Calculated properties

compound & symmetry & case & method & remark & mass-weighted lattice relaxation ΔQ between the -1 and -2 charge states [amu^½ Å] & largest atom displacement on changing charge state, -1/-2 [angstrom] \\
\hline
monoclinic ZrO$_{2}$ & P2$_{1}$/c, #14 & $\mathrm{Re_{Zr}}$ center, total magnetic moment 2 μB for q = -1 and 1 μB for q = -2, metastable configuration at q = -2 & DD-r2SCAN & one charge is never the lowest (negative U) & 4.86 & 0.33 \\